Simulation summary

Formula & Space group & Case & Method & Remark & Substitution energy E_sub [eV] \\
\hline
Al6N5P & P31m & C substituting for P, 1 in 6 & MACE-MPA-0+D3(BJ) (machine-learned potential) & - & 0.8 \\
titanium disilicide & No. 153 & tin substituting for titanium (Sn_Ti), 1 in every 9 substituted & HSE & - & 4.4 \\
calcium hafnate & No. 63 & sodium substituting for calcium (Na_Ca) (4-fold site), 1 in every 8 substituted & SevenNet-0 (machine-learned potential) & - & 3.4 \\
Ti2RuAu & No. 123 & hafnium substituting for titanium (Hf_Ti), 1 in every 16 substituted & r2SCAN+SOC & - & -0.1 \\
alpha2-trititanium aluminide & - & gold substituting for aluminum (Au_Al), 1 in every 6 substituted & HSE & doubtful: it includes the strain energy of another functional's geometry & 0.7 \\
VRuCoSi3 & No. 160 & palladium substituting for ruthenium (Pd_Ru), 1 in every 4 substituted & r²SCAN & - & 0.2 \\
Y5SnSe4 & I4/m & I substituting for Se, 1 in 12 & MACE-MPA-0 (machine-learned potential) & - & 2.1 \\
Sc3Pd4Ag & R-3m & Cu substituting for Pd (next to 3 Ag, 6 Pd and 5 Sc), 1 in 16 & r²SCAN & - & 1.2 \\
θ-tantalum nitride & No. 187 & phosphorus substituting for nitrogen (P_N), 1 in every 18 substituted & r2SCAN+SOC & doubtful: it includes the strain energy of another functional's geometry & 3.1 \\
A15 trimolybdenum silicide & - & lithium substituting for silicon (Li_Si), 1 in every 8 substituted & r²SCAN & doubtful & 2.0 \\
SbTe5 & No. 10 & indium substituting for antimony (In_Sb), 1 in every 4 substituted & PET-OMat-S (machine-learned potential) & - & -0.4 \\
Ti5NbCo6 & No. 12 & copper substituting for cobalt (Cu_Co) (next to 5 Co, 2 Nb and 6 Ti), 1 in every 12 substituted & BEEF-vdW & doubtful: it includes the strain energy of another functional's geometry & 0.7 \\
La3Sn4Bi & No. 140 & lead substituting for tin (Pb_Sn), 1 in every 16 substituted & HSE & - & 0.2 \\
rhombohedral Bi & R-3m & Pb substituting for Bi, 1 in 32 & LDA & doubtful & 0.2 \\
Pb2AlTaO6 & No. 148 & germanium substituting for aluminum (Ge_Al), 1 in every 4 substituted & r²SCAN & - & 6.2 \\
Ba2Pd4ZnAs3 & No. 115 & copper substituting for palladium (Cu_Pd) (site 2 of 3), 1 in every 16 substituted & SevenNet-l3i5 (machine-learned potential) & - & 0.7 \\
Cu2HgSnTe4 & I-42m & W substituting for Cu, 1 in 8 & r²SCAN & doubtful & 3.3 \\
Hf2Ni2AlSb & No. 43 & niobium substituting for hafnium (Nb_Hf), 1 in every 8 substituted & vdW-DF3-opt2 & - & 1.2 \\
Ag2CdGeS4 & Pna21 & Ga substituting for Cd, 1 in 4 & LDA & doubtful: it includes the strain energy of another functional's geometry & 0.6 \\
Rb2PdO2 & No. 71 & nitrogen substituting for oxygen (N_O), 1 in every 14 substituted & GGA-PBEsol & - & 3.4 \\
A15 Nb3Si & No. 223 & calcium substituting for niobium (Ca_Nb), 1 in every 24 substituted & PET-OMAD-S (machine-learned potential) & - & 2.2 \\
Ga3N2As & No. 186 & magnesium substituting for gallium (Mg_Ga) (next to 4 N), 1 in every 24 substituted & LDA & doubtful: it includes the strain energy of another functional's geometry & -1.8 \\
ordered In0.5Ga0.5As & No. 166 & thallium substituting for gallium (Tl_Ga), 1 in every 7 substituted & PET-OMat-S (machine-learned potential) & - & 0.4 \\
Mg2TiIr5B2 & No. 127 & nitrogen substituting for boron (N_B), 1 in every 8 substituted & PET-OMAD-S (machine-learned potential) & - & 3.5 \\
Ti3In & No. 221 & gold substituting for indium (Au_In), 1 in every 8 substituted & HSE & - & -0.4 \\
CdHg2Se2Te & No. 8 & antimony substituting for tellurium (Sb_Te), 1 in every 6 substituted & r²SCAN & - & 1.4 \\
KAg2AlF6 & R-3 & Pb substituting for Al, 1 in 4 & GGA-PBEsol & - & 6.6 \\
La2Ir4CuP3 & No. 115 & calcium substituting for lanthanum (Ca_La), 1 in every 6 substituted & MACE-MPA-0 (machine-learned potential) & - & 0.9 \\
chalcopyrite copper gallium diselenide & - & tellurium substituting for gallium (Te_Ga), 1 in every 8 substituted & r2SCAN+rVV10 & - & 3.3 \\
MoPt3 & No. 123 & rhenium substituting for molybdenum (Re_Mo), 1 in every 9 substituted & HSE & doubtful & 0.3 \\
PtCoO2 & No. 166 & gallium substituting for platinum (Ga_Pt), 1 in every 7 substituted & GGA-PBEsol & - & -1.4 \\
tantala & No. 65 & vanadium substituting for tantalum, 1 in every 8 substituted & GGA-PBEsol & - & 2.4 \\